Simulation summary

Al₄Pt₂Rh (C2/m) by vdW-DF-C09 -> electronic DOS in a window of about ±0.4 eV centered on the Fermi energy 0.184 states/eV per atom
CoRu₄Ta₂Ti₃ (P4mm), neutral titanium-site vacancy (next to 4 Co, 4 Ru, 1 Ta and 5 Ti), periodic cell with 40 atoms by DFT-PBEsol -> electronic DOS in a window of about ±0.4 eV centered on the Fermi energy 0.728 states/eV per atom
Sn₅In (Cmmm), (010)-oriented surface, 7.2 Å thin film by PET-OMat-S (machine-learned potential) -> surface energy per unit area 0.31 J/m^2
TaNaN₂ (I4̄2d) by DFT-PBEsol -> min. optical phonon freq. at Γ (imag. as negative) 132.7 cm⁻¹
SnYBa₂O₆ (Fm3̄m) by MACE-MPA-0 (machine-learned potential) -> bulk modulus K 108 GPa
Ir₅Mo₄Mg (P4/mmm), (110)-oriented surface, 5.9 Å thin film by DFT (r2SCAN) -> theoretical bandgap 0.00 eV
Zn₃Zr (P6₃/mmc), neutral zirconium-site vacancy, periodic cell with 24 atoms by r2SCAN+SOC -> electronic DOS in a window of about ±0.4 eV centered on the Fermi energy 0.406 states/eV per atom
Cu₃Ni₂Ru₂ (R3m) by PET-OMat-S (machine-learned potential) -> E_form 0.15 eV atom⁻¹
CaMgC3 (Pmn21) by DFT-PBEsol -> electron effective mass 0.58 m_e
Zr₃HfO₈ (P4̄m2), yttrium substitutional on zirconium (site 1 of 2), x_Y = 16.7% by DFT (r2SCAN) -> lattice constant a 3.619 Å, cell parameter along the c axis 10.49 Å, avg. dopant–NN distance (4 neighbors) 2.260 Å, relative change in volume per atom 2.127 %
NbZr₃C₂N₂ (R3̄m), (112̄0)-oriented surface, 8.1 Å thin film by r2SCAN+SOC -> work function Φ 2.87 eV
Fe₅Gd (P6/mmm), neutral iron-site vacancy (8-fold site), periodic cell with 36 atoms by DFT (r2SCAN) -> electronic DOS in a window of about ±0.4 eV centered on the Fermi energy 0.758 states/eV per atom, spin polarization ratio near the Fermi energy -54.20 %, total spin magnetic moment of the cell 24.28 μB, highest spin moment of any atom 7.114 μB